Simulation summary

solid Sn(C14H22N2), molecular crystal, space group Cmcm, 2 formula units per primitive cell by rev-vdW-DF2 (remark: this method missed its lab check on differences between like compounds) => change in zero-point energy on sublimation -0.8 kJ/mol
sublimation of 1/4 Nb₄Cl₁₆F₄(s) to NbCl₄F(g), crystal of discrete molecules packed in P-1, 1 f.u. in the primitive cell by rev-vdW-DF2 (remark: this method missed its lab check on differences between like compounds) => change in zero-point energy on sublimation -2.2 kJ/mol
the sublimation 2 ZrF4(s) → Zr2F8(g), framework structure, space group P42/m, 8 formula units per primitive cell by rev-vdW-DF2 (remark: this method missed its lab check on differences between like compounds) => change in zero-point energy on sublimation -8.7 kJ/mol
solid Al(C2H6Se)Cl3 (C2H6Se has SMILES C[Se]C), molecular crystal, space group Pbcm, 4 formula units per primitive cell by rev-vdW-DF2 (remark: this method missed its lab check on differences between like compounds) => change in zero-point energy on sublimation -3.7 kJ/mol
sublimation Al2(NEt2)2H4(s) → Al2(NEt2)2H4(g), molecular crystal, sp. gr. P21/c, Z(primitive) = 2 by rev-vdW-DF2 (remark: this method missed its lab check on differences between like compounds) => change in zero-point energy on sublimation -1.9 kJ/mol
solid Rh(hfac)(C2H4)2, molecular crystal, space group Pnma, 4 formula units per primitive cell by rev-vdW-DF2 (remark: this method missed its lab check on differences between like compounds) => change in zero-point energy on sublimation -3.3 kJ/mol
sublimation Ga2(C2H7N2)2(Me)4(s) → Ga2(C2H7N2)2(Me)4(g) (C2H7N2 has SMILES CN(C)[NH-]), crystal of discrete molecules packed in P-1, 1 f.u. in the primitive cell by rev-vdW-DF2 (remark: this method missed its lab check on differences between like compounds) => change in zero-point energy on sublimation -4.9 kJ/mol
vaporization of solid ZnCl₂ to ZnCl₂(g), structure: layered, space group: P42/nmc, formula units per primitive cell: 2 by rev-vdW-DF2 (remark: this method missed its lab check on differences between like compounds) => change in zero-point energy on sublimation -2.5 kJ/mol
the sublimation Al3(NMe2)3H6(s) → Al3(NMe2)3H6(g), molecular crystal, space group P21/c, 4 formula units per primitive cell by rev-vdW-DF2 (remark: this method missed its lab check on differences between like compounds) => change in zero-point energy on sublimation -1.7 kJ/mol
solid C4H11ClSi (SMILES C[Si](C)(C)CCl), molecular crystal, space group Pna21, 4 formula units per primitive cell by rev-vdW-DF2 (remark: this method missed its lab check on differences between like compounds) => change in zero-point energy on sublimation -2.6 kJ/mol
solid Si6Cl12 (SMILES Cl[Si]1(Cl)[Si](Cl)(Cl)[Si](Cl)(Cl)[Si](Cl)(Cl)[Si](Cl)(Cl)[Si]1(Cl)Cl), molecular crystal, space group C2/c, 2 formula units per primitive cell by rev-vdW-DF2 (remark: this method missed its lab check on differences between like compounds) => change in zero-point energy on sublimation -2.2 kJ/mol
sublimation 1/2 Cd2(S2CNEt2)4(s) → CdC10H20N2S4(g), molecular crystal, sp. gr. P21/c, Z(primitive) = 2 by rev-vdW-DF2 (remark: this method missed its lab check on differences between like compounds) => change in zero-point energy on sublimation -3.2 kJ/mol
sublimation Zr2(C6H15NSi)2(NMe2)4(s) → Zr2(C6H15NSi)2(NMe2)4(g) (C6H15NSi has SMILES CC(C)(C)[Si](C)(C)[N-2]), molecular crystal, sp. gr. P21/c, Z(primitive) = 2 by rev-vdW-DF2 (remark: this method missed its lab check on differences between like compounds) => change in zero-point energy on sublimation -3.7 kJ/mol
sublimation 1/2 Ga2(mmp)2Cl4(s) → GaC5Cl2H11O2(g), molecular crystal, sp. gr. P21/c, Z(primitive) = 2 by rev-vdW-DF2 (remark: this method missed its lab check on differences between like compounds) => change in zero-point energy on sublimation -4.8 kJ/mol
solid Si5H8Cl4 (SMILES Cl[SiH2][Si]([SiH2]Cl)([SiH2]Cl)[SiH2]Cl), molecular crystal, space group I-4, 1 formula unit per primitive cell by rev-vdW-DF2 (remark: this method missed its lab check on differences between like compounds) => change in zero-point energy on sublimation -6.7 kJ/mol
sublimation 1/2 Sn2(OiPr)2Cl2(s) → SnC3ClH7O(g), molecular crystal, sp. gr. P21/c, Z(primitive) = 2 by rev-vdW-DF2 (remark: this method missed its lab check on differences between like compounds) => change in zero-point energy on sublimation -3.4 kJ/mol